First-principles data

wurtzite GaN (P63mc), Mn on Ga's site next to Si on Ga's site, charge 0, Cs symmetry, atom: the defect's Si, with 4 N as neighbours
functional: r2SCAN
on-site force constant (stiffest axis, with all other atoms held): 32.6 eV/Å²
on-site force constant (middle axis, with all other atoms held): 29.5 eV/Å²
on-site force constant (softest axis, with all other atoms held): 28.0 eV/Å²